Relaxed structures from a DFT study of the reaction H2* → 2 H* on Si-terminated PtSi(011) (axes b < a < c) precovered with 5.1 CH3 per nm²

They can include metastable forms and reference structures, such as a clean host or a free molecule. Learned potentials proposed many of the starting structures, and made any amorphous part.

A slab (C8H24Pt48Si48), relaxed in rev-vdW-DF2 with the first 48 atoms held:
128
Lattice="13.2958 0 0 -5.9615 11.8844 0 0 0 25" pbc="T T F"
Si 6.135 1.099 6
Si 12.101 1.52 6
Si 1.321 4.07 6
Si 7.286 4.491 6
Si -3.494 7.041 6
Si 2.472 7.462 6
Si 4.988 10.012 6
Si -2.342 10.433 6
Pt 3.877 0.831 6.859
Pt 8.06 2.352 6.859
Pt -0.938 3.802 6.859
Pt 3.245 5.323 6.859
Pt 7.544 6.773 6.859
Pt -1.569 8.294 6.859
Pt 2.729 9.744 6.859
Pt 6.912 11.265 6.859
Pt 10.164 0.376 7.21
Pt 1.167 1.826 7.21
Pt 5.35 3.347 7.21
Pt 9.648 4.797 7.21
Pt 0.535 6.318 7.21
Pt 4.834 7.768 7.21
Pt -4.279 9.289 7.21
Pt 0.019 10.739 7.21
Si 7.906 0.108 8.069
Si 10.422 2.658 8.069
Si 3.091 3.079 8.069
Si 5.607 5.629 8.069
Si -1.723 6.051 8.069
Si 0.793 8.601 8.069
Si 6.758 9.022 8.069
Si -4.021 11.572 8.069
Si 4.608 0.151 9.099
Si 7.124 2.701 9.099
Si -0.206 3.122 9.099
Si 2.31 5.672 9.099
Si 8.275 6.093 9.099
Si -2.505 8.643 9.099
Si 3.461 9.065 9.099
Si 5.977 11.615 9.099
Pt 0.567 0.984 9.958
Pt 4.866 2.433 9.958
Pt 9.049 3.955 9.958
Pt 0.051 5.405 9.958
Pt 4.234 6.926 9.958
Pt 8.533 8.376 9.958
Pt -0.58 9.897 9.958
Pt 3.719 11.347 9.958
Pt 6.937 0.472 10.268
Pt 11.181 1.954 10.264
Pt 2.123 3.443 10.267
Pt 6.367 4.926 10.265
Pt -2.692 6.414 10.268
Pt 1.552 7.897 10.264
Pt 5.79 9.386 10.267
Pt -3.262 10.868 10.265
Si 2.848 1.296 11.078
Si 8.938 1.641 11.079
Si -1.967 4.267 11.078
Si 4.124 4.612 11.079
Si 6.515 7.239 11.078
Si -0.69 7.583 11.079
Si 1.7 10.21 11.078
Si 7.792 10.554 11.079
Si -0.448 1.183 12.293
Si 5.5 1.616 12.296
Si 8.033 4.154 12.294
Si 0.685 4.587 12.296
Si 3.219 7.125 12.293
Si 9.167 7.558 12.296
Si -1.595 10.097 12.294
Si 4.352 10.529 12.296
Pt 10.5 0.952 13.058
Pt 1.531 2.383 13.059
Pt 5.685 3.923 13.059
Pt 10.012 5.354 13.061
Pt 0.871 6.894 13.058
Pt 5.198 8.325 13.06
Pt -3.944 9.865 13.059
Pt 0.384 11.296 13.061
Pt 3.553 0.391 13.157
Pt 7.812 1.865 13.158
Pt -1.262 3.363 13.157
Pt 2.997 4.836 13.158
Pt 7.22 6.334 13.157
Pt -1.817 7.807 13.158
Pt 2.406 9.305 13.157
Pt 6.665 10.778 13.158
Si 1.278 0.141 14.125
Si 3.791 2.693 14.127
Si 9.76 3.112 14.126
Si -1.023 5.664 14.127
Si 4.945 6.083 14.125
Si 7.458 8.635 14.127
Si 0.131 9.054 14.126
Si 2.644 11.606 14.127
C 0.885 0.358 15.96
C 4.122 2.461 15.98
C 9.369 3.327 15.962
C -0.687 5.43 15.979
C 4.552 6.3 15.96
C 7.79 8.403 15.98
C -0.26 9.27 15.961
C 2.98 11.373 15.979
H -0.061 0.911 16.066
H 8.413 3.862 16.069
H 3.607 6.853 16.067
H -1.216 9.804 16.068
H 4.184 1.393 16.235
H -0.643 4.362 16.235
H 0.276 5.89 16.244
H 7.858 7.336 16.234
H 3.023 10.305 16.236
H 3.944 11.832 16.244
H 5.075 2.938 16.252
H 8.739 8.886 16.253
H 1.684 0.928 16.457
H 9.285 2.35 16.459
H 10.159 3.914 16.454
H 4.447 5.323 16.454
H 5.352 6.868 16.457
H -0.344 8.293 16.459
H 0.529 9.856 16.454
H -5.181 11.266 16.455
H 3.31 2.923 16.563
H -1.488 5.907 16.567
H 6.974 8.858 16.563
H 2.18 11.851 16.567
